Simulation summary

Within r²SCAN, the Sr_C defect in 4H-CSi (P63mc, no. 186) (at the 2a Wyckoff position with 4 Si nearest neighbours, average distance 1.89 Å) is found to have a nearest-neighbor Sr-Si distance (charge state +1) of 2.52 Å, a Sr off-site displacement, q = +1 of 0.89 Å, a nearest-neighbor Sr-C distance (charge state -1) of 2.52 Å and a Sr off-site displacement, q = -1 of 0.88 Å.